Formula  Case  Method  Remark  Result
an O vacancy near the interface of HfO2 on GaAs(110)  4.2 Å into the amorphous HfO2 from interface 1, the upper (110) face of GaAs against HfO2, at a site bonded to 4 Hf  HSE06 hybrid DFT  one site in one model; one charge is only metastable; the glass itself may hold the carrier; includes a wider rearrangement of the stack; this method missed its lab check  thermodynamic charge transition level ε(0/-1) referenced to the GaAs valence band maximum 1.42 eV; E_CBM(GaAs) − ε(0/-1) -0.17 eV; Fermi level above the amorphous HfO₂ VBM at which charge states 0 and -1 have equal formation energy 4.85 eV; (0/-1) charge transition level below the CBM of amorphous HfO₂ 0.71 eV; thermodynamic charge transition level ε(-1/-2) referenced to the GaAs valence band maximum 1.82 eV; E_CBM(GaAs) − ε(-1/-2) -0.57 eV
missing Ga atom near the Al₂O₃/Ga-terminated GaAs(001) interface  GaAs side of interface 1 (upper cation-terminated (001) face, against Al₂O₃), 6.1 Å deep, coordinated by 4 As  HISS  one site in one model; the defect moves or rebonds away from this site; not converged with the cell's size; the same calculation in HSE06 missed its lab check  thermodynamic charge transition level ε(+1/-2) referenced to the GaAs valence band maximum 0.62 eV